DFT results

With (RPA+rSE)@PBEsol//r2SCAN+rVV10, we obtain for the reaction H(surface) + HI(g) → I(surface) + H2(g) on germanium (111), monolayer hydrogen-terminated (one H per top Ge atom), after 0.8 H per nm² are replaced by iodine (1.25 nm² surface cell) (remark: r2SCAN+rVV10 missed its lab check on metals) a mean reaction energy (from zero up to this coverage) of -1.11 eV.
With rev-vdW-DF2//r2SCAN+rVV10, we obtain for the reaction HI(g) → I(surface) + 1/2 H2(g) on I-covered Al(111) at a coverage of 1.2 I atoms/nm², starting from the clean surface (0.83 nm² surface cell) (remark: r2SCAN+rVV10 missed its lab check) a mean reaction energy (from zero up to this coverage) of -1.38 eV.
Calculations on the reaction H(surface) + 1/2 F2(g) → F(surface) + 1/2 H2(g) on Si(100)-(2×1):H (one H on each dimer atom) with 1.7 H per nm² replaced by F (1.18 nm² surface cell) with RPBE//r2SCAN+rVV10 (remark: r2SCAN+rVV10 missed its lab check on metals) yield a mean reaction energy (from zero up to this coverage) of -3.55 eV.
With r2SCAN+rVV10, we obtain for the reaction O(surface) + Br2(g) → 2 Br(surface) + 1/2 O2(g) on rearranged form of bare monoclinic HfO2(001), after replacing 0.9 O per nm² by 2 Br each (1.05 nm² cell) (remark: not checked against measurements) a mean reaction energy (from zero up to this coverage) of -1.67 eV.
Calculations on the reaction HI(g) → I(surface) + 1/2 H2(g) on I-covered Cu(111) at a coverage of 1.5 I atoms/nm², starting from the clean surface (0.66 nm² surface cell) with rev-vdW-DF2//r2SCAN+rVV10 (remark: r2SCAN+rVV10 missed its lab check) yield a mean reaction energy (from zero up to this coverage) of -1.69 eV.
Calculations on the reaction N(surface) + 3 HF(g) → 3 F(surface) + NH3(g) on initially bare AlN(10-10), after replacing 4.3 N per nm² by 3 F each (0.93 nm² cell) with rev-vdW-DF2//r2SCAN+rVV10 (remark: not checked against measurements; a rebuilt layer, which a real surface needn't reach) yield a mean reaction energy (from zero up to this coverage) of -5.22 eV and a mean reaction energy (from 3.2 per nm² up to this coverage) of -3.77 eV.
With HSE06//r2SCAN+rVV10, we obtain for the reaction HCl(g) → HCl(surface, split or whole) on (111)-oriented bixbyite-phase Y₂O₃ with HCl adsorbed on its previously bare surface at an areal density of 3.1 nm⁻² (1.94 nm² surface cell) (remark: not checked against measurements; a rebuilt layer, which a real surface needn't reach) a mean reaction energy (from zero up to this coverage) of -2.57 eV and a mean reaction energy (from 1.5 per nm² up to this coverage) of -2.03 eV.
Calculations on the reaction NH2(surface) + 1/2 Cl2(g) → Cl(surface) + 1/2 N2(g) + H2(g) on rearranged NH₂/NH-terminated amorphous Si₃N₄ after replacement of 0.9 NH₂/nm² with Cl (1.16 nm² surface cell) with r2SCAN+rVV10 (remark: not checked against measurements; its edge-sharing tetrahedra may be unusually reactive; one patch of a glass that a learned potential made) yield a mean reaction energy (from zero up to this coverage) of -0.54 eV.
With HSE06//r2SCAN+rVV10, we obtain for the reaction 1/2 Br2(g) → Br(surface) on initially bare Si0.5Ge0.5(100), with buckled dimers (p(2×2)), after adsorbing 6.5 Br per nm² (1.23 nm² surface cell) (remark: r2SCAN+rVV10 missed its lab check on metals; one random arrangement of the alloy) a mean reaction energy (from zero up to this coverage) of -1.99 eV and a mean reaction energy (from 4.9 per nm² up to this coverage) of -1.93 eV.
Calculations on the reaction 1/2 H2(g) → H(surface) on H-covered Mo(110) at a coverage of 1.2 H atoms/nm², starting from the clean surface (0.84 nm² surface cell) with RPBE//r2SCAN+rVV10 (remark: r2SCAN+rVV10 missed its lab check) yield a mean reaction energy (from zero up to this coverage) of -0.58 eV.
With HSE06//r2SCAN+rVV10, we obtain for the reaction HCl(g) → HCl(surface, split or whole) on hydroxylated α-Al₂O₃(0001) with 15.3 × 10¹⁴ bridging OH cm⁻² and 2.9 × 10¹⁴ adsorbed HCl cm⁻² (1.37 nm² surface cell) (remark: not checked against measurements) a mean reaction energy (from zero up to this coverage) of -0.55 eV and a mean reaction energy (from 1.5 per nm² up to this coverage) of -0.40 eV.
Calculations on the reaction 1/2 F2(g) → F(surface) on initially bare RuAl(110), after adsorbing 4.0 F per nm² (1.00 nm² cell) with rev-vdW-DF2//r2SCAN+rVV10 (remark: r2SCAN+rVV10 missed its lab check; a rebuilt layer, which a real surface needn't reach; r2SCAN+rVV10's magnetism here may be an artefact) yield a mean reaction energy (from zero up to this coverage) of -3.75 eV and a mean reaction energy (from 1.0 per nm² up to this coverage) of -3.83 eV.
Calculations on the reaction HCl(g) → HCl(surface, split or whole) on pristine GaN(101̄0) after adsorption of 3.0 HCl/nm² (0.99 nm² surface cell) with HSE06//r2SCAN+rVV10 (remark: not checked against measurements) yield a mean reaction energy (from zero up to this coverage) of -2.99 eV and a mean reaction energy (from 2.0 per nm² up to this coverage) of -2.72 eV.
Calculations on the reaction HF(g) → HF(surface, split or whole) on initially clean rutile TiO₂(110) with 0.9 adsorbed HF molecules per nm² (1.15 nm² surface cell) with HSE06//r2SCAN+rVV10 (remark: not checked against measurements; sensitive to the slab's thickness) yield a mean reaction energy (from zero up to this coverage) of -1.46 eV.
With r2SCAN+rVV10, we obtain for the reaction 1/2 Br2(g) → Br(surface) on initially bare Ru(0001), after adsorbing 11.9 Br per nm² (0.76 nm² cell) (remark: this method missed its lab check; a rebuilt layer, which a real surface needn't reach) a mean reaction energy (from zero up to this coverage) of -1.61 eV and a mean reaction energy (from 7.9 per nm² up to this coverage) of -0.32 eV.
Calculations on the reaction H(g) → H(surface) on initially bare Ir(111), after adsorbing 7.9 H per nm² (0.76 nm² cell) with r2SCAN+rVV10 (remark: this method missed its lab check) yield a mean reaction energy (from zero up to this coverage) of -2.90 eV.
With rev-vdW-DF2//r2SCAN+rVV10, we obtain for the reaction H(g) → H(surface) on H-covered Pt(111) at a coverage of 3.7 H atoms/nm², starting from the clean surface (0.80 nm² surface cell) (remark: r2SCAN+rVV10 missed its lab check; r2SCAN+rVV10's magnetism here may be an artefact) a mean reaction energy (from zero up to this coverage) of -2.90 eV.